Simulation summary

Formula; Space group; Case; Method; Result
B4P3As; I-42m; uniaxial strain ∥ [001]: -3%, transverse dimensions constant; GFN1-xTB (tight binding); "elastic strain energy 10.45 meV per atom; tension-positive uniaxial stress -9.272 GPa"
Mg2Pb2S2TeSe; Pm; -; r²SCAN; theoretical energy band gap 1.76 eV
U2OsC2; I4/mmm; ε_biax = +2.4% in the (001) plane; PET-OMat-S (machine-learned potential); lowest zone-centre optic mode frequency (negative when imaginary) 94.39 1/cm
NbTiCSi; R3m; -; revTPSS; "N(E) within ~0.2 eV of E_F 0.613 states/eV per atom; average band velocity magnitude at E_F 4.094 10⁵ m/s"